DFT results

Mg2ZnP2 (space group P3m1, no. 156) by r2SCAN meta-GGA → elastic shear modulus 34 GPa, modulus of elasticity in tension 89 GPa
TmAlO3 perovskite by r2SCAN meta-GGA → D_calc 8.18 g/cc, E_hull (compound itself excluded from the hull) 0 meV per atom
In2SnO5 (space group Cmc2_1, no. 36) by HSE06 hybrid DFT → net magnetization 0.00 μB/atom
ordered ErTe0.5S0.5 (space group R3m, no. 160) by r2SCAN+rVV10 → atomic volume 23.6 A^3/atom
HfW2O8 (space group P2/c), (10-2) surface by r2SCAN meta-GGA (remark: perhaps lowered by a distortion) → specific surface energy 0.48 J/m²
CaBiO3 (space group P2_1/c, no. 14) by r2SCAN meta-GGA → net magnetization 0.00 μB/atom
Y2CI2 (space group P-3m1), (0001) surface by r2SCAN+rVV10 → specific surface energy 0.13 J/m²
ZnFeGe2O6 (space group C2/c, no. 15) by r2SCAN+U → net magnetization 0.00 μB/atom
FeB(010) (space group Cmcm, no. 63), slab: large by RPBE → E_ads(O) from RPBE -0.013 eV
Li2ZnSnTe4 (space group I-42m, no. 121) by r2SCAN+rVV10 → D_calc 4.81 g/cc, E_hull (compound itself excluded from the hull) 17 meV per atom, E_coh 2.93 eV atom⁻¹
K4BaTa6Si4O26 (space group Amm2, no. 38), substitutional zirconium impurity at the tantalum site by r2SCAN, against HSE06's band edges → depth of the defect's deepest level from the nearer band edge 1.06 eV, dopant acceptor ionisation energy from the valence-band edge 1.06 eV
K3BrCl2(10-13) (space group P-3m1, no. 164) by r2SCAN meta-GGA → specific surface energy 0.21 J/m²